[r2SCAN+rVV10 with HSE06 band edges] Fm-3m SrS(100) on P4/nmm NaMgAs(001): VBO (SrS relative to NaMgAs) = -1.34 eV, CBO (SrS relative to NaMgAs) = 0.320 eV
[r2SCAN+rVV10 with HSE06 band edges] orthorhombic strontium zirconate (010) covered by orthorhombic lead zirconate (001): VBO (PbZrO₃ relative to SrZrO₃) = 1.01 eV, CBO (PbZrO₃ relative to SrZrO₃) = -0.762 eV
[r2SCAN+rVV10 with HSE06 band edges] cubic zirconium oxysulfide (100) covered by trigonal CaCd₂P₂(101̄1): VBO (CaCd₂P₂ relative to ZrOS) = 1.77 eV, CBO (CaCd₂P₂ relative to ZrOS) = -0.0903 eV
[r2SCAN+rVV10 with HSE06 band edges] Fm-3m CaS(100) on Pm-3m CsPbCl3(100): VBO (CaS relative to CsPbCl₃) = -0.730 eV, CBO (CaS relative to CsPbCl₃) = 1.11 eV
[r2SCAN+rVV10 with HSE06 band edges] cubic boron nitride (110) covered by cubic barium fluoride (110): VBO (BaF₂ relative to BN) = -2.87 eV, CBO (BaF₂ relative to BN) = 0.169 eV
[r2SCAN+rVV10 with HSE06 band edges] cubic magnesium oxide (100) covered by cubic rubidium fluoride (100): VBO (RbF relative to MgO) = -2.02 eV, CBO (RbF relative to MgO) = -0.975 eV
[r2SCAN+rVV10 with HSE06 band edges] Fm-3m Na2O(111) on Pm-3m CsBr(110): VBO (Na₂O relative to CsBr) = 1.79 eV, CBO (Na₂O relative to CsBr) = -0.185 eV
[r2SCAN+rVV10 with HSE06 band edges] tetragonal CuBS₂(101) covered by tetragonal germanium dioxide (100): VBO (GeO₂ relative to CuBS₂) = -3.34 eV, CBO (GeO₂ relative to CuBS₂) = -2.33 eV
[r2SCAN+rVV10 with HSE06 band edges] cubic gadolinium titanate (100) covered by tetragonal Ca₂ZnN₂(001) (remark: 4f levels left out): VBO (Ca₂ZnN₂ relative to Gd₂Ti₂O₇) = 2.74 eV, CBO (Ca₂ZnN₂ relative to Gd₂Ti₂O₇) = -0.153 eV
[r2SCAN+rVV10 with HSE06 band edges] hexagonal lead iodide (0001) [4H polytype] covered by cubic barium fluoride (111): VBO (BaF₂ relative to PbI₂) = -2.31 eV, CBO (BaF₂ relative to PbI₂) = 4.33 eV
[r2SCAN+rVV10 with HSE06 band edges] orthorhombic dicalcium germanide (100) covered by cubic lithium antimonide (100), lattice match 2: VBO (Li₃Sb relative to Ca₂Ge) = -0.698 eV, CBO (Li₃Sb relative to Ca₂Ge) = -0.364 eV
[r2SCAN+rVV10 with HSE06 band edges] hexagonal silicon nitride (0001) covered by cubic calcium fluoride (111): VBO (CaF₂ relative to Si₃N₄) = -5.08 eV, CBO (CaF₂ relative to Si₃N₄) = -1.38 eV
[r2SCAN+rVV10 with HSE06 band edges] monoclinic gallium(III) selenide (010) covered by cubic calcium sulfide (100): VBO (CaS relative to Ga₂Se₃) = -1.10 eV, CBO (CaS relative to Ga₂Se₃) = 0.243 eV
[r2SCAN+rVV10 with HSE06 band edges] tetragonal platinum(II) sulfide (112) covered by rhombohedral molybdenum disulfide (0001): VBO (MoS₂ relative to PtS) = -0.160 eV, CBO (MoS₂ relative to PtS) = -0.316 eV
[r2SCAN+rVV10 with HSE06 band edges] cubic aluminum antimonide (110) covered by cubic sodium bromide (100): VBO (NaBr relative to AlSb) = -3.14 eV, CBO (NaBr relative to AlSb) = 0.642 eV
[r2SCAN+rVV10 with HSE06 band edges] monoclinic tantalum pentoxide (111) covered by monoclinic indium niobate (010): VBO (InNbO₄ relative to Ta₂O₅) = -0.275 eV, CBO (InNbO₄ relative to Ta₂O₅) = -0.0929 eV